Task: estimate the r2SCAN with hybrid band edges result for a-Al0.5P0.5O1.22N0.52 on top of 4H-SiC (remark: a learned potential made the glass; this method failed a lab check: barrier for electrons).
Answer: conduction-band edge of Al0.5P0.5O1.22N0.52 above that of 4H-SiC 2.25 eV

Q: What does r2SCAN+rVV10 with HSE06 band edges give for P63/mmc Ti(10-10) on R-3m CuRhO2(01-12) (remark: this method failed a lab check: a barrier's change between two metals on one substrate)?
A: The n-type barrier height is 0.844 eV and the p-type barrier height is 1.45 eV.

Q: What does r2SCAN+rVV10 with HSE06 band edges give for P63/mmc Ru(10-11) on Fm-3m CdF2(110) (remark: this method failed a lab check: a barrier's change between two metals on one substrate)?
A: The n-type barrier height is 0.471 eV and the p-type barrier height is 4.75 eV.

Task: estimate the r2SCAN+rVV10 with HSE06 band edges result for I4/mcm TiSb2(101) on Ia-3 In2O3(110) (remark: this method failed a lab check: a barrier's change between two metals on one substrate).
Answer: n-type barrier height -0.340 eV and p-type barrier height 2.94 eV

Q: What does r2SCAN+rVV10 with HSE06 band edges give for monoclinic Lu2WO6 (001) contacted by bcc Na (110) (remark: this method failed a lab check: a barrier's change between two metals on one substrate)?
A: The n-type barrier height is 0.403 eV and the p-type barrier height is 4.34 eV.

Task: estimate the r2SCAN+rVV10 with HSE06 band edges result for rock-salt MgO (100) contacted by cubic TiRu (100), lattice match 2 (remark: this method failed a lab check: a barrier's change between two metals on one substrate).
Answer: n-type barrier height 2.92 eV and p-type barrier height 3.78 eV

Task: estimate the r2SCAN+rVV10 with HSE06 band edges result for Im-3m W(100) on Pmc21 AlGaN2(010) [wurtzite (10-10)] (remark: this method failed a lab check: a barrier's change between two metals on one substrate).
Answer: n-type barrier height 1.99 eV and p-type barrier height 2.40 eV

Q: What does r2SCAN+rVV10 with HSE06 band edges give for Im-3m W(100) on Fm-3m CaS(100) (remark: this method failed a lab check: a barrier's change between two metals on one substrate)?
A: The n-type barrier height is 0.350 eV and the p-type barrier height is 3.05 eV.

Q: What does r2SCAN with HSE06 band edges give for Li on ZnS(110) (remark: this method failed a lab check: a barrier's change between two contacts on one III–V crystal; this method failed a lab check: a barrier's change between two nitrides or other such compounds on Si or Ge)?
A: The n-type barrier height is -0.00530 eV and the p-type barrier height is 3.36 eV.

Task: estimate the r2SCAN+rVV10 with HSE06 band edges result for cubic BaSnO3 (100) contacted by hexagonal AlB2 (10-12) (remark: this method failed a lab check: a barrier's change between two metals on one substrate).
Answer: n-type barrier height -0.358 eV and p-type barrier height 2.94 eV

Task: estimate the r2SCAN+rVV10 with HSE06 band edges result for monoclinic Y2S3 (10-1) contacted by orthorhombic HfSi (001) (remark: this method failed a lab check: a barrier's change between two metals on one substrate).
Answer: n-type barrier height 0.349 eV and p-type barrier height 1.99 eV

Q: What does r2SCAN with HSE06 band edges give for Er3Si5 on AlGaSb2(001) (remark: this method failed a lab check: a barrier's change between two contacts on one III–V crystal; this method failed a lab check: a barrier's change between two nitrides or other such compounds on Si or Ge; 4f levels left out)?
A: The n-type barrier height is 0.368 eV and the p-type barrier height is 0.480 eV.

Q: What does r2SCAN+rVV10 with HSE06 band edges give for the interface between Mo (110) and LaPO4 (010) (monazite type)?
A: The n-type barrier height is 2.78 eV.

Task: estimate the r2SCAN+rVV10 with HSE06 band edges result for rhombohedral InF3 (11-20) contacted by bcc Nb (100) (remark: this method failed a lab check: a barrier's change between two metals on one substrate).
Answer: n-type barrier height 0.163 eV and p-type barrier height 6.27 eV

Task: estimate the r2SCAN+rVV10 with HSE06 band edges result for tetragonal ZnF2 (101) contacted by tetragonal V3B2 (100) (remark: this method failed a lab check: a barrier's change between two metals on one substrate).
Answer: n-type barrier height 1.06 eV and p-type barrier height 5.09 eV

Task: estimate the r2SCAN+rVV10 with HSE06 band edges result for orthorhombic Al4CO4 (110) contacted by delafossite PtCoO2 (0001) (remark: this method failed a lab check: a barrier's change between two metals on one substrate).
Answer: n-type barrier height 2.76 eV and p-type barrier height 2.45 eV

Q: What does r2SCAN with HSE06 band edges give for C49-TiSi2 on ZnS(110) (remark: this method failed a lab check: a barrier's change between two contacts on one III–V crystal; this method failed a lab check: a barrier's change between two nitrides or other such compounds on Si or Ge)?
A: The n-type barrier height is 1.29 eV and the p-type barrier height is 2.07 eV.

Q: What does r2SCAN+rVV10 with HSE06 band edges give for the interface between V (110) and SrHfO3 (001) (orthorhombic perovskite type)?
A: The n-type barrier height is 1.06 eV.

Task: estimate the r2SCAN+rVV10 with HSE06 band edges result for cubic CdTe (100) contacted by cubic FeRh (100) (remark: this method failed a lab check: a barrier's change between two metals on one substrate).
Answer: n-type barrier height 0.154 eV and p-type barrier height 1.14 eV

Task: estimate the r2SCAN+rVV10 with HSE06 band edges result for orthorhombic Mg2SiO4 (100) contacted by hexagonal Be (10-10) (remark: this method failed a lab check: a barrier's change between two metals on one substrate).
Answer: n-type barrier height 2.92 eV and p-type barrier height 3.87 eV

Q: What does r2SCAN+rVV10 with HSE06 band edges give for fluorite CaF2 (111) contacted by cubic YH2 (111), lattice match 2 (remark: this method failed a lab check: a barrier's change between two metals on one substrate)?
A: The n-type barrier height is 1.19 eV and the p-type barrier height is 8.30 eV.

Task: estimate the r2SCAN+rVV10 with HSE06 band edges result for hexagonal AlN (11-20) contacted by hexagonal Ta4AlC3 (0001), lattice match 3 (remark: this method failed a lab check: a barrier's change between two metals on one substrate).
Answer: n-type barrier height 2.24 eV and p-type barrier height 3.41 eV

Task: estimate the r2SCAN+rVV10 with HSE06 band edges result for tetragonal Zr3GeO8 (101) contacted by hexagonal Cd (0001) (remark: this method failed a lab check: a barrier's change between two metals on one substrate).
Answer: n-type barrier height 1.80 eV and p-type barrier height 3.91 eV

Q: What does r2SCAN+rVV10 with HSE06 band edges give for tetragonal TlInSe2 (211) contacted by orthorhombic FeAl3Si2 (001) (remark: this method failed a lab check: a barrier's change between two metals on one substrate)?
A: The n-type barrier height is -0.106 eV and the p-type barrier height is 1.05 eV.